When the Si–H bond-breaking reaction of the model silicon cluster Si(SiH3)3-H with water in the aqueous phase (6 additional explicit water molecules, pure water, direct pathway without an adduct) is calculated with LC-ωPBE-D3(BJ)/SMD//B3LYP-D4 (remark: this method missed its lab check; the change with temperature is unreliable), the log10 of the Eyring rate per bond in s⁻¹ (80 °C, in pure water) is -9.0 and the log10 of the Eyring rate per bond in s⁻¹ (160 °C, in pure water) is -6.6.
When the aqueous cleavage of the Si-O bond of Si(OH)2-O in the ring Si(OH)2O(SiH2O) (a cluster model of strained SiO2) by HF with HCl (3 further explicit waters, etchant at 1 mol/L, its parts already together, associative path) is calculated with r2SCAN-D4/SMD//B3LYP-D4 (remark: this method missed its lab check; the change with temperature is unreliable), the log10 of the Eyring rate per bond in s⁻¹ (80 °C, 1 mol/L of preassociated etchant) is 7.9.